According to PBEsol, the band of the symmetric Si-B stretch of BH2 bonded to two Si (one mode per cell) at the reacting site after the step B2H6(g) → BH3* + BH3(g) (at the two atoms of one dimer (bare Si and bare Si)) on otherwise H-saturated 2×1 Si0.25Ge0.75(001) surface (2.5 nm² cell) (remark: not checked against measurements; the product may have lower forms) has an IR intensity per cell with the field normal to the surface of 0.9 km/mol.
According to r2SCAN, t-ZrO2:La (P42/nmc) with 6.25% La on the cation sublattice and 1.56% charge-compensating V_O on the O sublattice (clamped to the polar phase's (001) plane at 0% biaxial strain, in its own lowest orientation, one quasi-random Zr30La2O63 cell) (remark: the same calculation in r2SCAN+rVV10 missed its lab check) has a film energy relative to the polar orthorhombic phase (Pca2_1) film of 8.3 meV per formula unit.
At the HSE06 at r2SCAN's lattice level, a vacancy–B defect pair (Vac(Al)–B(Al)) in wurtzite aluminum nitride (P63mc) (charge -2, C1 symmetry, atom: the defect's B, with 4 N as neighbours) shows an Einstein frequency along the stiffest axis (all other atoms fixed) of 742 cm^-1.
At the DD-r2SCAN + one-dimensional multiphonon theory with HSE06 coupling level, W on Ti's site in tetragonal SrTiO3 (I4/mcm) (net spin 0 μB at charge +2 and 1 μB at charge +1) (remark: depends on the cell's size; may include a distortion of the host itself; from an extrapolated curve; other routes probably dominate; near or past the s-wave limit, so it only shows fast capture; such values missed their lab check badly, and real capture can be far faster) shows an electron capture cross section by direct multiphonon emission at 300 K for the defect in charge state +2 of 7.3e-14 cm².
According to r2SCAN+rVV10, a perovskite BaZrO3 supercell of 8 formula units with 1 Zr replaced by Ga and another 1 by Nb (lowest arrangement found, stress-free, space group C2/m) (remark: not checked against measurements; its symmetry isn't settled) has an effective coordination number of Zr of 6, a maximum displacement of zirconium atoms from their ideal sites of 0.00 Å, an average Nb–ligand bond length of 2.003 Å, a shortest nearest-neighbour bond length at Nb sites of 1.991 Å, an effective coordination number of Nb of 6 and a maximum displacement of niobium atoms from their ideal sites of 0.00 Å.
At the r2SCAN+rVV10 level, a wurtzite Al0.67Sc0.33N(0001) film sandwiched between two Pt(111) electrodes under short-circuit boundary conditions (8 cation planes thick, ordered alloy with zigzag chains of the rarer cation, fcc Pt strained to fit the film, abrupt single-domain model, with Ti in place of the metal of the electrode's first plane at its top interface, polarized away from the top interface) (remark: not checked against measurements; an electrode reconstructed) shows a fraction of the bulk out-of-plane polarization retained at the center of the film of 108 %.
At the r2SCAN level, an H atom (neighbours Zn at 1.67 Å (which has 3 O), In at 2.02 Å (5 O); nearest O at 2.49 and 2.65 Å) at an O vacancy with one H 2.4 Å away (charge -1; as H on metal; the missing O was bonded to 1 In, 1 Ga and 2 Zn; the metals nearest to the vacant site are In at 1.7 Å, In at 1.9 Å, Ga at 2.5 Å, In at 2.5 Å and In at 3.4 Å) in amorphous In-Ga-Zn oxide (In:Ga:Zn = 3:2:1) (remark: such values missed their lab check, which had only other elements; a learned potential made the glass; it may ionize in a larger cell; metals trap two of the electrons, and in HSE06 such forms are almost never as stable as charge +1) shows a ²H quadrupolar coupling constant (C_Q) of 0.052 MHz and a quadrupolar asymmetry of 0.30.
At the LC-ωPBE-D3(BJ)/SMD//B3LYP-D4 level, the aqueous cleavage of the Ge-Si bond of GeH2(SiH3)-SiH3 (a cluster model of SiGe) by water (6 further explicit waters, in pure water, direct path with no adduct) (remark: this method missed its lab check; in ωB97M-V/SMD it lies below a neighboring minimum, so is no barrier from that side) shows a G(TS2, 2 H transfers) − G(separated reactants) at 25 °C of 185.0 kJ/mol.
According to r2SCAN, Zn2SnO4 (P4122):Al_Zn 6.25%, 1.5×10²¹ cm⁻³ (periodic array of neutral dopants, site beside 6 O, at the undoped r2SCAN lattice, site symmetry 2, no spin-orbit coupling) (remark: not checked against measurements) has a number of conduction electrons per impurity atom of 1.
At the r2SCAN with a full core hole level, an O atom (neighbours In at 2.09 Å (which has 5 O), In at 2.13 Å (6 O), In at 2.27 Å (6 O), Zn at 2.30 Å (5 O)) in non-crystalline In-Zn oxide of metal composition In:Zn = 1:2 (defect-free, quenched sample 2, 1 eV broadening, energy scale calibrated to ZnO's measured peak) (remark: such values missed their lab check; a learned potential made the glass) shows an O K-edge absorption threshold (taken at a cross-section of 0.25 Mb) of 531.54 eV, a spectral centroid Ec of the oxygen K-edge absorption in the range 528 to 548 eV of 538.11 eV, an energy of the 1st of 3 peaks in the oxygen K-edge X-ray absorption spectrum of 533.1 eV, a hν at the 2nd of 3 O K-edge absorption maxima of 537.5 eV and an oxygen K-edge NEXAFS peak position (3rd peak out of 3) of 539.9 eV.
According to HSE06 on r2SCAN geometries, an O atom (bonded to 3 In; 3.49 Å from the defect) at interstitial H (charge -1; as a hydroxyl; nearest metals In at 2.7 Å, In at 2.8 Å, In at 2.9 Å, In at 3.2 Å and In at 3.7 Å) in a-In2O3 (remark: such values missed their lab check; a learned potential made the glass; metals trap two of the electrons, and in HSE06 such forms are almost never as stable as charge +1) has a ¹⁷O quadrupole coupling constant (C_Q) of 5.22 MHz.
According to optB88-vdW//rev-vdW-DF2, Si2H6* → 2 SiH3* on Cl-precovered Ru(0001) (5.9 Cl/nm²) (1.02 nm² cell) (remark: the same calculation in rev-vdW-DF2 missed its lab check on clean surfaces' barriers; an adsorbate has partly split; it may split as it lands; the barrier may be too low, as DFT didn't follow the whole path) has an activation energy from the adsorbed reactant of 0.43 eV.